Calculated properties

HgCdTeSe (R3m); r2SCAN+rVV10; mean vibrational frequency: 101 cm⁻¹; Debye temperature from the mean lattice vibrational frequency: 193 K; largest phonon DOS gap: 0 cm⁻¹; zero-point energy (ZPE): 18.7 meV per atom; specific isochoric heat capacity cv at T = 298 K: 0.187 kJ/(kg K)
CaLaAgTe2Se (Cmcm); r2SCAN+rVV10; average vibrational frequency of the silver atoms: 86 cm⁻¹; average vibrational frequency of the calcium atoms: 116 cm⁻¹; average vibrational frequency of the lanthanum atoms: 105 cm⁻¹; average vibrational frequency of the tellurium atoms: 97 cm⁻¹; average vibrational frequency of the selenium atoms: 127 cm⁻¹
BaNiF₄ (Cmc2₁); r2SCAN+U; average vibrational frequency of the barium atoms: 99 cm⁻¹; average vibrational frequency of the nickel atoms: 234 cm⁻¹; average vibrational frequency of the fluorine atoms: 266 cm⁻¹
dehydroxylated pyrophyllite (Al₂Si₄O₁₁); r2SCAN+rVV10; average vibrational frequency of the aluminum atoms: 466 cm⁻¹; average vibrational frequency of the silicon atoms: 605 cm⁻¹; average vibrational frequency of the oxygen atoms: 543 cm⁻¹
Er₂Ru₂O₇ (Fd3̄m); r2SCAN; mean vibrational frequency: 352 cm⁻¹; Debye temperature from the mean lattice vibrational frequency: 675 K; largest phonon DOS gap: 22 cm⁻¹; zero-point energy (ZPE): 65.4 meV per atom; specific isochoric heat capacity cv at T = 298 K: 0.325 kJ/(kg K)
SrCa₂BiN (P4/mmm); r2SCAN+rVV10; average vibrational frequency of the strontium atoms: 128 cm⁻¹; average vibrational frequency of the calcium atoms: 169 cm⁻¹; average vibrational frequency of the bismuth atoms: 70 cm⁻¹; average vibrational frequency of the nitrogen atoms: 351 cm⁻¹
Ta2PdSe2S4 (C2/m); r2SCAN+rVV10; mean vibrational frequency: 212 cm⁻¹; Debye temperature from the mean lattice vibrational frequency: 408 K; largest phonon DOS gap: 0 cm⁻¹; zero-point energy (ZPE): 39.5 meV per atom; specific isochoric heat capacity cv at T = 298 K: 0.269 kJ/(kg K)
La₃FeAlS₇ (P6₃); r2SCAN; average vibrational frequency of the lanthanum atoms: 103 cm⁻¹; average vibrational frequency of the iron atoms: 132 cm⁻¹; average vibrational frequency of the aluminum atoms: 339 cm⁻¹; average vibrational frequency of the sulfur atoms: 226 cm⁻¹
Ba₃MnS₅ (I4/mcm); r2SCAN+rVV10; average vibrational frequency of the barium atoms: 83 cm⁻¹; average vibrational frequency of the manganese atoms: 248 cm⁻¹; average vibrational frequency of the sulfur atoms: 194 cm⁻¹
alpha-KHF₂ (I4/mcm); r2SCAN; average vibrational frequency of the potassium atoms: 130 cm⁻¹; average vibrational frequency of the hydrogen atoms: 1288 cm⁻¹; average vibrational frequency of the fluorine atoms: 243 cm⁻¹
MnGaTaO₆ (P4₂nm); r2SCAN+U; average vibrational frequency of the manganese atoms: 340 cm⁻¹; average vibrational frequency of the gallium atoms: 223 cm⁻¹; average vibrational frequency of the tantalum atoms: 165 cm⁻¹; average vibrational frequency of the oxygen atoms: 475 cm⁻¹
K₂S₂O₇ (C2/c); r2SCAN; average vibrational frequency of the potassium atoms: 122 cm⁻¹; average vibrational frequency of the sulfur atoms: 665 cm⁻¹; average vibrational frequency of the oxygen atoms: 502 cm⁻¹
SnF₄ (I4₁/a); r2SCAN; average vibrational frequency of the tin atoms: 206 cm⁻¹; average vibrational frequency of the fluorine atoms: 345 cm⁻¹
C₁₄H₁₄CoN₂O₈ (P1̄); r2SCAN+rVV10; average vibrational frequency of the nitrogen atoms: 852 cm⁻¹; average vibrational frequency of the hydrogen atoms: 1675 cm⁻¹; average vibrational frequency of the cobalt atoms: 205 cm⁻¹; average vibrational frequency of the carbon atoms: 875 cm⁻¹; average vibrational frequency of the oxygen atoms: 463 cm⁻¹
Co₃Ni₄ (I4/mmm); r2SCAN; average vibrational frequency of the cobalt atoms: 200 cm⁻¹; average vibrational frequency of the nickel atoms: 212 cm⁻¹
ScAlIrO₆ (P3̄1c); r2SCAN; average vibrational frequency of the scandium atoms: 236 cm⁻¹; average vibrational frequency of the aluminum atoms: 400 cm⁻¹; average vibrational frequency of the iridium atoms: 208 cm⁻¹; average vibrational frequency of the oxygen atoms: 479 cm⁻¹